{"compound": "Cs2NaDyCl6", "space_group": "Fm-3m", "method": "r2SCAN+rVV10", "energy spacing of the two uppermost valence bands [eV]": 0.00}
{"compound": "delafossite CuGaO2", "method": "r2SCAN + SOC", "spin-orbit-induced spin splitting in the valence band [meV]": 0.00, "coefficient α of the SOC-induced valence-band spin splitting [eV Å]": 0.00, "spin-splitting energy ΔE (CB) [meV]": 0.00, "spin-splitting coefficient αCB [eV Å]": 0.00}